Computed values

| formula | symmetry | case | functional | true compressive stress (at 12% compressive strain) [GPa] |
|---|---|---|---|---|
| AlAs | F-43m | under uniaxial compression along [110], all other stress components relaxed | RPBE | 16.2 |